Simulation summary

[HISS+SOC] HfPdAgAl (#216): lowest Γ-point phonon frequency excluding acoustic modes (imaginary reported as negative) = 99.81 cm^-1
[MACE-MPA-0+D3(BJ) (machine-learned potential)] YGaSe3 (#156): lowest Γ-point phonon frequency excluding acoustic modes (imaginary reported as negative) = 41.63 cm^-1
[DFT-PBEsol] ordered In0.25Al0.75P (#115), at 1 GPa: lowest Γ-point phonon frequency excluding acoustic modes (imaginary reported as negative) = 72.79 cm^-1, mean phonon thermal conductivity κ_ph at a temperature of 300 K = 28.10 W/(m K), in-plane (⊥ c) lattice thermal conductivity at 300 K = 33.51 W/(m K), c-axis lattice thermal conductivity at 300 K = 17.28 W/(m K), direction-averaged lattice contribution to the thermal conductivity at 300 K with every element isotopically pure = 28.15 W/(m K)
[DFT-PBEsol] Li2YAlSeS3 (Pm): lowest Γ-point phonon frequency excluding acoustic modes (imaginary reported as negative) = 82.85 cm^-1, average high-frequency dielectric constant = 6.672, direction-averaged n(0) = 2.583
[DFT-PBEsol] RbAu3Te2 (P-3m1): lowest Γ-point phonon frequency excluding acoustic modes (imaginary reported as negative) = 18.83 cm^-1, average high-frequency dielectric constant = 8.233, direction-averaged n(0) = 2.869, double refraction (n_e − n_o) = -0.344
[DFT-PBEsol] Zr4O (Pm-3m): lowest Γ-point phonon frequency excluding acoustic modes (imaginary reported as negative) = 156.5 cm^-1
[optPBE-vdW] inverse perovskite Ca3SnO: lowest Γ-point phonon frequency excluding acoustic modes (imaginary reported as negative) = 110.3 cm^-1
[DFT-r2SCAN] CdBe3S3Se (#25), +1.5% uniaxial strain along [100]: lowest Γ-point phonon frequency excluding acoustic modes (imaginary reported as negative) = 68.91 cm^-1
[DFT-HSE06] Mg2AsH (#166): lowest Γ-point phonon frequency excluding acoustic modes (imaginary reported as negative) = -426.4 cm^-1
[WC] nickel germanide (#198): lowest Γ-point phonon frequency excluding acoustic modes (imaginary reported as negative) = 99.92 cm^-1
[MACE-MPA-0+D3(BJ) (machine-learned potential)] InSbSeTe2 (#12), +3% uniaxial strain along [010]: lowest Γ-point phonon frequency excluding acoustic modes (imaginary reported as negative) = 35.65 cm^-1
[DFT-PBEsol] MgCuZn2Se4 (#121), on the lattice of MgAgZn2Se4: lowest Γ-point phonon frequency excluding acoustic modes (imaginary reported as negative) = 74.28 cm^-1